Calculated properties

Compound  Space group  System  Functional  Remark  Result
ordered Sc0.625Al0.375N  P-6m2  point defect C_N (site 1 of 5), 12.5% C-doped  GGA-PBEsol  doubtful: the moment doesn't fit the electron count, so bands are partly filled on this k-mesh  net spin moment of the cell 0.569 μB; largest spin moment on one atom 0.176 μB
ordered Si3.5Ge1.5C2  R3m  -  PET-OMat-S (machine-learned potential)  -  bulk modulus 112 GPa
As2 Ga3 P1  P3m1  -  GGA-PBEsol  -  lattice constant a 3.950 Å; lattice constant c 19.34 Å
Nb1 S8 Sn1 Ti2  P-1  -  rev-vdW-DF2  -  volume 20.5 Å³ per atom
ordered Mg0.5Zn0.5O  Cm  (010) face, 6.5 Å slab  GGA-PBEsol  -  ionization potential 5.73 eV
FeS  -  Au substituting for Fe in a sheet, 5.56% Au  GGA-PBE  -  density of states within about 0.4 eV of the Fermi level 0.560 states/eV per atom
Li2 O6 Sb1 Ta1  R-3  -  GGA-PBE  -  hole mass (harmonic mean over directions) 2.371 m_e; shear modulus (Hill average) 103.4 GPa; Young's modulus (Hill average) 252.1 GPa; elastic constant C11 273.6 GPa; elastic constant C12 58.34 GPa
CsHgF3  P4/mmm  neutral H interstitial, under +2% of biaxial strain in the (001) plane, 30-atom cell, from the pure elements  GGA-PBEsol  doubtful: it includes the strain energy of another functional's geometry  formation energy 2.41 eV
Cs2NaBr3  P-3m1  (11-20) surface, 7.1 Å film  HSE06@PBE  -  ionization potential 6.18 eV
La2SnS5  Pbam  (100) surface, 4.0 Å film  GGA-PBE  -  mean distance to the nearest neighbour 2.728 Å; distance between the film's outermost nuclei 3.156 Å; shortest distance between two atoms 2.630 Å
ditantalum pentoxide  Cmmm  (010) face, 6.5 Å slab  SevenNet-0+D3(BJ) (machine-learned potential)  -  surface energy 0.84 J/m²
barium zirconium oxide  Cmmm  point defect In_Zr, doped with 25% indium and biaxially strained by +0.8% in the (110) plane  WC  doubtful: the moment doesn't fit the electron count, so bands are partly filled on this k-mesh  net spin moment of the cell 0.756 μB; largest spin moment on one atom 0.070 μB
Al4 Cd2 O1 S7  R3m  -  LDA  doubtful: it includes the strain energy of another functional's geometry  energy of mixing from CdAl2O4 and CdAl2S4 in the Fd-3m structure 86.08 meV/atom
As2 Cs1 Fe2  I4/mmm  (101) face, 7.2 Å slab  r²SCAN  -  density of states within about 0.2 eV of the Fermi level 0.577 states/eV per atom; spin polarisation near the Fermi level -38.83 %; largest spin moment on one atom 2.554 μB
As1 Cu1 Na1  P63/mmc  -  GGA-PBE  -  volume 21.2 Å³ per atom
Mn1 P2 S6 Sn1  C2  two-dimensional (2D) nanosheet, 2-layer  LDA  -  largest spin moment on one atom 4.057 μB